Simulation summary

Calculations on CsNbF6 (Fm-3m) with HSE06 yield a formation enthalpy of -3.31 eV/atom. With PBE+U, we obtain for BiFeO3 (No. 198) a formation enthalpy of -1.47 eV/atom. With r2SCAN+rVV10, we obtain for scotlandite (PbSO3) a formation enthalpy of -1.45 eV/atom. In experiments on PbSO3 (phase not stated), the formation enthalpy is -669.9 kJ/mol, or -1.389 eV/atom (298 K). Calculations on LiMg2Pd (No. 225) with PBE yield a formation enthalpy of -0.47 eV/atom. Calculations on CoBeB (No. 63) with PBE yield a formation enthalpy of -0.28 eV/atom. With r2SCAN, we obtain for Ta2NbPN (No. 63) a formation enthalpy of -0.95 eV/atom. With r2SCAN, we obtain for PdS2O7 (No. 14) a formation enthalpy of -1.10 eV/atom. With r2SCAN+U, we obtain for Ba2MnRhO6 (No. 12) a formation enthalpy of -2.21 eV/atom. With r2SCAN+U+rVV10, we obtain for AgMnCl3 (C2/m) a formation enthalpy of -1.19 eV/atom. With r2SCAN, we obtain for BaPdP2 (No. 63) a formation enthalpy of -0.72 eV/atom. Calculations on Cs2YAlF6 (No. 160) with r2SCAN yield a formation enthalpy of -3.26 eV/atom. Calculations on HfOS (No. 129) with r2SCAN yield a formation enthalpy of -2.80 eV/atom. Calculations on VOF2 (No. 9) with r2SCAN yield a formation enthalpy of -2.98 eV/atom. With r2SCAN, we obtain for ScZrPd (No. 107) a formation enthalpy of -0.49 eV/atom. Calculations on NaMnTe2 (No. 7) with r2SCAN+rVV10 yield a formation enthalpy of -0.56 eV/atom. With r2SCAN, we obtain for Ba2NiCoO5 (No. 109) a formation enthalpy of -1.90 eV/atom. Calculations on YAc2O4(N3) (No. 65) with r2SCANh yield a formation enthalpy of -2.40 eV/atom. Calculations on NaAg2SrTe4 (No. 99) (spin-unpolarized) with r2SCAN+rVV10 yield a formation enthalpy of -0.77 eV/atom. Calculations on RbBeAs (No. 129) with r2SCAN yield a formation enthalpy of -0.41 eV/atom. Calculations on gamma-LiFeO2 (No. 141) with PBE+U yield a formation enthalpy of -1.90 eV/atom. When LiFeO2 (cubic, Fm-3m) is measured, the formation enthalpy is -769 kJ/mol, or -1.993 eV/atom (298 K). With r2SCAN+U, we obtain for Pb2CrVO6 (P21/m) a formation enthalpy of -2.01 eV/atom. With r2SCAN, we obtain for Be3MnN3 (No. 63) a formation enthalpy of -0.94 eV/atom. Calculations on NaRhHg3 (No. 221) with r2SCAN yield a formation enthalpy of -0.05 eV/atom. Calculations on V2B (No. 63) with r2SCAN yield a formation enthalpy of -0.61 eV/atom.